Calculated properties

compound  symmetry  method  result
BaPd3Al5  Cmcm, no. 63  r²SCAN  plasma frequency ωp 4.21 eV; root-mean-square Fermi velocity 5.65 ×10⁵ m/s; ρ·λ 17.5 ×10⁻¹⁶ Ω m²; lowest free-carrier plasma energy 2.54 eV; max. plasma freq. 5.63 eV; product of resistivity and electron mean free path along the most favourable axis 10.9 ×10⁻¹⁶ Ω m²
Nb2V4Zn3C3  C2/c, no. 15  r²SCAN  plasma frequency ωp 1.73 eV; root-mean-square Fermi velocity 1.82 ×10⁵ m/s; ρ·λ 32.7 ×10⁻¹⁶ Ω m²; lowest free-carrier plasma energy 1.65 eV; max. plasma freq. 1.82 eV; product of resistivity and electron mean free path along the most favourable axis 31.1 ×10⁻¹⁶ Ω m²
Ca2Pd3Bi5  Cmc21  r2SCAN+rVV10  plasma frequency ωp 2.22 eV; root-mean-square Fermi velocity 3.67 ×10⁵ m/s; ρ·λ 40.7 ×10⁻¹⁶ Ω m²; lowest free-carrier plasma energy 1.67 eV; max. plasma freq. 2.49 eV; product of resistivity and electron mean free path along the most favourable axis 33.3 ×10⁻¹⁶ Ω m²
BaAg5Al2  Immm, no. 71  r²SCAN  plasma frequency ωp 5.03 eV; root-mean-square Fermi velocity 7.18 ×10⁵ m/s; ρ·λ 14.8 ×10⁻¹⁶ Ω m²; lowest free-carrier plasma energy 3.66 eV; max. plasma freq. 6.01 eV; product of resistivity and electron mean free path along the most favourable axis 10.9 ×10⁻¹⁶ Ω m²
La12Co6Bi  Im-3, no. 204  r²SCAN  plasma frequency ωp 1.93 eV; root-mean-square Fermi velocity 2.64 ×10⁵ m/s; ρ·λ 37.3 ×10⁻¹⁶ Ω m²; current spin polarization 10 %
ZrFeSi  P4/nmm, no. 129  r²SCAN  plasma frequency ωp 3.55 eV; root-mean-square Fermi velocity 4.09 ×10⁵ m/s; ρ·λ 16.9 ×10⁻¹⁶ Ω m²; lowest free-carrier plasma energy 3.37 eV; max. plasma freq. 3.63 eV; product of resistivity and electron mean free path along the most favourable axis 16.1 ×10⁻¹⁶ Ω m²
Mn3ZnGa2  P4/mmm  r²SCAN  plasma frequency ωp 4.39 eV; root-mean-square Fermi velocity 4.75 ×10⁵ m/s; ρ·λ 13.8 ×10⁻¹⁶ Ω m²; lowest free-carrier plasma energy 3.73 eV; max. plasma freq. 5.49 eV; product of resistivity and electron mean free path along the most favourable axis 9.90 ×10⁻¹⁶ Ω m²
La2Ir4ZnGa3  P-4m2, no. 115  r²SCAN  plasma frequency ωp 3.40 eV; root-mean-square Fermi velocity 4.65 ×10⁵ m/s; ρ·λ 20.3 ×10⁻¹⁶ Ω m²; lowest free-carrier plasma energy 2.86 eV; max. plasma freq. 3.65 eV; product of resistivity and electron mean free path along the most favourable axis 17.5 ×10⁻¹⁶ Ω m²
Sc2VCo3  P63/mmc  r²SCAN  plasma frequency ωp 2.60 eV; root-mean-square Fermi velocity 2.07 ×10⁵ m/s; ρ·λ 16.2 ×10⁻¹⁶ Ω m²; lowest free-carrier plasma energy 2.35 eV; max. plasma freq. 2.72 eV; product of resistivity and electron mean free path along the most favourable axis 15.1 ×10⁻¹⁶ Ω m²
La2ThRe2N6  I4/mmm, no. 139  r²SCAN  plasma frequency ωp 4.65 eV; root-mean-square Fermi velocity 7.01 ×10⁵ m/s; ρ·λ 16.3 ×10⁻¹⁶ Ω m²; lowest free-carrier plasma energy 1.12 eV; max. plasma freq. 5.64 eV; product of resistivity and electron mean free path along the most favourable axis 11.1 ×10⁻¹⁶ Ω m²
CaIr2Zn5  Immm, no. 71  r²SCAN  plasma frequency ωp 4.81 eV; root-mean-square Fermi velocity 6.87 ×10⁵ m/s; ρ·λ 15.5 ×10⁻¹⁶ Ω m²; lowest free-carrier plasma energy 4.74 eV; max. plasma freq. 4.94 eV; product of resistivity and electron mean free path along the most favourable axis 15.3 ×10⁻¹⁶ Ω m²
half-Heusler magnesium silver antimonide  -  r2SCAN+rVV10  plasma frequency ωp 2.52 eV; root-mean-square Fermi velocity 6.68 ×10⁵ m/s; ρ·λ 52.7 ×10⁻¹⁶ Ω m²
CaPd2SbH  Cmcm, no. 63  r²SCAN  plasma frequency ωp 3.98 eV; root-mean-square Fermi velocity 6.20 ×10⁵ m/s; ρ·λ 20.4 ×10⁻¹⁶ Ω m²; lowest free-carrier plasma energy 2.94 eV; max. plasma freq. 4.79 eV; product of resistivity and electron mean free path along the most favourable axis 15.2 ×10⁻¹⁶ Ω m²
ZrIr5P  P4/mmm  r²SCAN  plasma frequency ωp 4.93 eV; root-mean-square Fermi velocity 5.73 ×10⁵ m/s; ρ·λ 12.7 ×10⁻¹⁶ Ω m²; lowest free-carrier plasma energy 4.48 eV; max. plasma freq. 5.13 eV; product of resistivity and electron mean free path along the most favourable axis 12.2 ×10⁻¹⁶ Ω m²
Sr2AgIn  Fm-3m, no. 225  r²SCAN  plasma frequency ωp 4.36 eV; root-mean-square Fermi velocity 5.57 ×10⁵ m/s; ρ·λ 15.3 ×10⁻¹⁶ Ω m²
Sc4IrZn  F-43m  r²SCAN  plasma frequency ωp 1.49 eV; root-mean-square Fermi velocity 1.40 ×10⁵ m/s; ρ·λ 33.3 ×10⁻¹⁶ Ω m²
Sc3ZnAl3  Imm2  r²SCAN  plasma frequency ωp 3.64 eV; root-mean-square Fermi velocity 3.97 ×10⁵ m/s; ρ·λ 15.8 ×10⁻¹⁶ Ω m²; lowest free-carrier plasma energy 2.70 eV; max. plasma freq. 4.74 eV; product of resistivity and electron mean free path along the most favourable axis 10.2 ×10⁻¹⁶ Ω m²
BaPd2Ga2Al  Cmcm, no. 63  r²SCAN  plasma frequency ωp 3.53 eV; root-mean-square Fermi velocity 4.74 ×10⁵ m/s; ρ·λ 20.1 ×10⁻¹⁶ Ω m²; lowest free-carrier plasma energy 3.30 eV; max. plasma freq. 3.65 eV; product of resistivity and electron mean free path along the most favourable axis 15.8 ×10⁻¹⁶ Ω m²
Ca2Au3Ga4Ge  P-4m2, no. 115  r²SCAN  plasma frequency ωp 5.22 eV; root-mean-square Fermi velocity 7.54 ×10⁵ m/s; ρ·λ 14.1 ×10⁻¹⁶ Ω m²; lowest free-carrier plasma energy 4.03 eV; max. plasma freq. 5.73 eV; product of resistivity and electron mean free path along the most favourable axis 11.9 ×10⁻¹⁶ Ω m²
Sr3Zn2Al2  Pbcm, no. 57  r²SCAN  plasma frequency ωp 1.21 eV; root-mean-square Fermi velocity 2.32 ×10⁵ m/s; ρ·λ 86.3 ×10⁻¹⁶ Ω m²; lowest free-carrier plasma energy 0.95 eV; max. plasma freq. 1.36 eV; product of resistivity and electron mean free path along the most favourable axis 66.5 ×10⁻¹⁶ Ω m²
HfPd6Cu2  C2/m, no. 12  r²SCAN  plasma frequency ωp 3.92 eV; root-mean-square Fermi velocity 5.15 ×10⁵ m/s; ρ·λ 17.7 ×10⁻¹⁶ Ω m²; lowest free-carrier plasma energy 3.49 eV; max. plasma freq. 4.63 eV; product of resistivity and electron mean free path along the most favourable axis 13.7 ×10⁻¹⁶ Ω m²
CaYPt2Ga2  P-3m1, no. 164  r²SCAN  plasma frequency ωp 5.38 eV; root-mean-square Fermi velocity 6.54 ×10⁵ m/s; ρ·λ 12.1 ×10⁻¹⁶ Ω m²; lowest free-carrier plasma energy 3.71 eV; max. plasma freq. 6.05 eV; product of resistivity and electron mean free path along the most favourable axis 10.1 ×10⁻¹⁶ Ω m²
Hf2NiN  Cmcm, no. 63  r²SCAN  plasma frequency ωp 3.94 eV; root-mean-square Fermi velocity 3.97 ×10⁵ m/s; ρ·λ 14.0 ×10⁻¹⁶ Ω m²; lowest free-carrier plasma energy 3.37 eV; max. plasma freq. 4.36 eV; product of resistivity and electron mean free path along the most favourable axis 12.2 ×10⁻¹⁶ Ω m²
FePtSe4  C2/m, no. 12  r2SCAN+rVV10  plasma frequency ωp 2.25 eV; root-mean-square Fermi velocity 3.44 ×10⁵ m/s; ρ·λ 36.4 ×10⁻¹⁶ Ω m²; lowest free-carrier plasma energy 1.76 eV; max. plasma freq. 2.78 eV; product of resistivity and electron mean free path along the most favourable axis 23.3 ×10⁻¹⁶ Ω m²
CaY3Pt2  Pmc21, no. 26  r²SCAN  plasma frequency ωp 2.00 eV; root-mean-square Fermi velocity 1.99 ×10⁵ m/s; ρ·λ 26.7 ×10⁻¹⁶ Ω m²; lowest free-carrier plasma energy 1.52 eV; max. plasma freq. 2.63 eV; product of resistivity and electron mean free path along the most favourable axis 15.5 ×10⁻¹⁶ Ω m²
Hf2AuAl3  Fmmm, no. 69  r²SCAN  plasma frequency ωp 2.62 eV; root-mean-square Fermi velocity 4.09 ×10⁵ m/s; ρ·λ 31.7 ×10⁻¹⁶ Ω m²; lowest free-carrier plasma energy 2.19 eV; max. plasma freq. 3.24 eV; product of resistivity and electron mean free path along the most favourable axis 21.4 ×10⁻¹⁶ Ω m²
Mg2Pd5Pt4  P-1, no. 2  r²SCAN  plasma frequency ωp 2.89 eV; root-mean-square Fermi velocity 2.20 ×10⁵ m/s; ρ·λ 15.0 ×10⁻¹⁶ Ω m²; lowest free-carrier plasma energy 2.59 eV; max. plasma freq. 3.16 eV; product of resistivity and electron mean free path along the most favourable axis 12.4 ×10⁻¹⁶ Ω m²
Sr2Ga3Al4Si  P-4m2  r²SCAN  plasma frequency ωp 4.78 eV; root-mean-square Fermi velocity 9.14 ×10⁵ m/s; ρ·λ 22.1 ×10⁻¹⁶ Ω m²; lowest free-carrier plasma energy 1.73 eV; max. plasma freq. 5.72 eV; product of resistivity and electron mean free path along the most favourable axis 15.9 ×10⁻¹⁶ Ω m²
La2RhGa8  P4/mmm, no. 123  r²SCAN  plasma frequency ωp 4.68 eV; root-mean-square Fermi velocity 7.10 ×10⁵ m/s; ρ·λ 16.7 ×10⁻¹⁶ Ω m²; lowest free-carrier plasma energy 2.94 eV; max. plasma freq. 5.34 eV; product of resistivity and electron mean free path along the most favourable axis 13.0 ×10⁻¹⁶ Ω m²
CrSnS3  P21/m, no. 11  r2SCAN+rVV10  plasma frequency ωp 0.27 eV; root-mean-square Fermi velocity 0.99 ×10⁵ m/s; ρ·λ 756 ×10⁻¹⁶ Ω m²; lowest free-carrier plasma energy 0.11 eV; max. plasma freq. 0.33 eV; product of resistivity and electron mean free path along the most favourable axis 482 ×10⁻¹⁶ Ω m²
Cu2AgZn6  C2/m, no. 12  r²SCAN  plasma frequency ωp 7.30 eV; root-mean-square Fermi velocity 12.3 ×10⁵ m/s; ρ·λ 11.9 ×10⁻¹⁶ Ω m²; lowest free-carrier plasma energy 7.07 eV; max. plasma freq. 7.46 eV; product of resistivity and electron mean free path along the most favourable axis 11.5 ×10⁻¹⁶ Ω m²
BaAgGa2Si  Imm2, no. 44  r²SCAN  plasma frequency ωp 4.07 eV; root-mean-square Fermi velocity 6.98 ×10⁵ m/s; ρ·λ 21.5 ×10⁻¹⁶ Ω m²; lowest free-carrier plasma energy 3.29 eV; max. plasma freq. 4.68 eV; product of resistivity and electron mean free path along the most favourable axis 16.3 ×10⁻¹⁶ Ω m²